DFT results

Q: What does DFT-PBEsol give for the (110) tetragonal MnCo5 surface [No. 123] (10.3-Å-thick slab) (remark: doubtful)?
A: The work function is 4.8 eV.

Q: What does r²SCAN+rVV10 give for the (110) surface of Ti4RuFe3 [P4/mmm] (8.4 Å film)?
A: The work function is 4.7 eV.

Task: estimate the DFT-HSE06 result for a neutral Pd vacancy (next to 6 Ni, 2 Pd and 4 Sn) in orthorhombic Pd3Ni3Sn2 [No. 47] (simulation box of 32 atoms).
Answer: density of states within about 0.4 eV of the Fermi level 0.387 states/eV per atom

Q: What does DFT-r2SCAN give for Te substituting for S in a sheet of TiS2 (1 in 24)?
A: The lattice constant a is 3.439 Å, the height between the outermost atoms is 3.271 Å, the mean distance from the doped site to its 3 nearest neighbours is 2.794 Å and the change in area per atom is 0.808 %.